DFT results

With LAK, we obtain for C15 Cr2Ti (remark: not checked against measurements) a spin-summed Fermi surface area of 21.8 Å⁻², a Fermi velocity averaged over the Fermi surface of 4.90 ×10⁵ m/s and a density of states at the Fermi level of 0.399 states/(eV atom).
With GGA-PBEsol, we obtain for SnNi2Zr2 (#127) (remark: not checked against measurements; the lattice has imaginary phonons at 295 K in one or more functionals) a spin-summed Fermi surface area of 19.4 Å⁻², a Fermi velocity averaged over the Fermi surface of 4.19 ×10⁵ m/s and a density of states at the Fermi level of 0.535 states/(eV atom).
Calculations on Al4Ca (I4/mmm) with GGA-PBEsol (remark: not checked against measurements) yield a spin-summed Fermi surface area of 17.8 Å⁻², a Fermi velocity averaged over the Fermi surface of 7.84 ×10⁵ m/s and a density of states at the Fermi level of 0.332 states/(eV atom).
With TASK, we obtain for MgCu4In (F-43m) (remark: not checked against measurements) a spin-summed Fermi surface area of 34.7 Å⁻², a Fermi velocity averaged over the Fermi surface of 8.59 ×10⁵ m/s and a density of states at the Fermi level of 0.414 states/(eV atom).
Calculations on Pt2CaGe2 (#129) with TASK (remark: not checked against measurements; the lattice has imaginary phonons at 295 K in one or more functionals) yield a spin-summed Fermi surface area of 22.1 Å⁻², a Fermi velocity averaged over the Fermi surface of 7.24 ×10⁵ m/s and a density of states at the Fermi level of 0.369 states/(eV atom).
Calculations on B2 ReTi with TASK (remark: not checked against measurements) yield a spin-summed Fermi surface area of 49.0 Å⁻², a Fermi velocity averaged over the Fermi surface of 8.12 ×10⁵ m/s and a density of states at the Fermi level of 0.685 states/(eV atom).
Calculations on β′-ZnAu with r²SCAN (remark: not checked against measurements; the lattice has imaginary phonons at 295 K in one or more functionals) yield a spin-summed Fermi surface area of 36.9 Å⁻², a Fermi velocity averaged over the Fermi surface of 15.8 ×10⁵ m/s and a density of states at the Fermi level of 0.227 states/(eV atom).
Calculations on A15 IrMo3 with HSE (remark: not checked against measurements; the lattice has imaginary phonons at 295 K in one or more functionals) yield a spin-summed Fermi surface area of 29.1 Å⁻², a Fermi velocity averaged over the Fermi surface of 4.20 ×10⁵ m/s and a density of states at the Fermi level of 0.770 states/(eV atom).
Calculations on face-centered tetragonal indium metal with r²SCAN (remark: not checked against measurements) yield a spin-summed Fermi surface area of 41.4 Å⁻², a Fermi velocity averaged over the Fermi surface of 17.1 ×10⁵ m/s and a density of states at the Fermi level of 0.402 states/(eV atom).
With RPBE, we obtain for B2 MgAu (Pm-3m) (remark: not checked against measurements) a spin-summed Fermi surface area of 33.6 Å⁻², a Fermi velocity averaged over the Fermi surface of 13.7 ×10⁵ m/s and a density of states at the Fermi level of 0.291 states/(eV atom).
Calculations on Ag2SrSi2 (#139) with HSE (remark: not checked against measurements) yield a spin-summed Fermi surface area of 19.7 Å⁻², a Fermi velocity averaged over the Fermi surface of 9.96 ×10⁵ m/s and a density of states at the Fermi level of 0.250 states/(eV atom).
Calculations on WC-type tantalum mononitride with GGA-PBEsol (remark: not checked against measurements) yield a spin-summed Fermi surface area of 1.70 Å⁻², a Fermi velocity averaged over the Fermi surface of 4.36 ×10⁵ m/s and a density of states at the Fermi level of 0.0345 states/(eV atom).